formula; symmetry; case; functional; remark; specific surface energy [J/m²]
PtSnS (1 1 0) surface; #198; -; r²SCAN; -; 1.15
Na3HgF7 (1 1 -1) surface; #8; -; r²SCAN; may be polar; 0.31
ordered Cd0.75Zn0.25Se (1 0 2) surface; #121; -; r²SCAN; -; 0.38
Pt2AuPb4; R-3m; (10-11) surface; r²SCAN; -; 0.54